{"formula": "Al3Te3I", "sg": "Pnma, orthorhombic", "xc": "r2SCAN+rVV10", "⟨V_Bader⟩(Al) [Å3]": 10.1, "⟨V_Bader⟩(Te) [Å3]": 48.3, "⟨V_Bader⟩(I) [Å3]": 50.4}
{"formula": "ZrCo4Cu3O12", "sg": "Immm, orthorhombic", "xc": "r2SCAN+U", "Zr quadrupolar coupling magnitude [MHz]": 20.6, "highest ν_NQR(Zr) [MHz]": 6.16}
{"formula": "Mn2O3", "sg": "P-1", "experimental value": "band gap = 0.45 eV (ζ, perovskite, direct)", "xc": "r2SCAN+U", "calculated band-gap energy [eV]": 1.2}
{"formula": "Pb6In10S21", "sg": "C2/m", "xc": "r²SCAN", "heat of formation [eV/atom]": -0.7}
{"formula": "ZnRhDy", "sg": "Pnma, orthorhombic", "xc": "r²SCAN", "elastic constant C11 [GPa]": 156, "elastic constant C12 [GPa]": 95.5, "elastic constant C13 [GPa]": 75.4, "elastic constant C22 [GPa]": 135, "elastic constant C23 [GPa]": 105, "elastic constant C33 [GPa]": 167}
{"formula": "Be2Na4K2O5", "sg": "P42/mnm, tetragonal", "xc": "r²SCAN", "Be quadrupolar coupling magnitude [MHz]": 1.58, "highest ν_NQR(Be) [MHz]": 0.803}
{"formula": "C6H16Cl2N4O10", "sg": "P21/c, monoclinic", "xc": "r2SCAN+rVV10", "electron DOS mass m_de [m0]": 4.9, "N_C (300 K) [cm^-3]": 2.7e+20, "energy separation between the two lowest conduction bands [eV]": 0.00, "m_h* (DOS) [m0]": 31, "N_v at 300 K [cm^-3]": 4.3e+21, "splitting of the top two valence bands [eV]": 0.00}
{"formula": "Bi4AuNi", "sg": "C2/c, monoclinic", "xc": "r2SCAN+rVV10", "ε_2 at 3 eV excluding the intraband (Drude) term": 19, "ε_2 at 5 eV excluding the intraband (Drude) term": 6.6}
{"formula": "AlRh2La2", "sg": "Cmce, orthorhombic", "xc": "r²SCAN", "unscreened Drude plasma frequency ħω_p [eV]": 3.18, "smallest principal Drude plasma energy ħω_p [eV]": 3.01, "lowest bulk plasmon energy [eV]": 11.94, "percentage of solar radiation absorbed by an opaque slab [%]": 44, "visible light transmittance of a 10 nm film [%]": 24, "spectral width of the indefinite-permittivity range [eV]": 0.00}
{"formula": "AuIr4Nb5", "sg": "P4/mmm, tetragonal", "xc": "r²SCAN", "mean interband ε″ (800–2500 nm)": 36}
{"formula": "Ni2CoSc4", "sg": "R-3m, rhombohedral", "xc": "r²SCAN", "largest local spin moment inside an integration sphere [μ_B]": 0.98}
{"formula": "Ir3CrTi4", "sg": "P4/mmm, tetragonal", "xc": "r²SCAN", "CIELAB lightness": 77, "CIELAB a*": -1, "colour coordinate b*": 0.00, "CIELAB chroma": 1}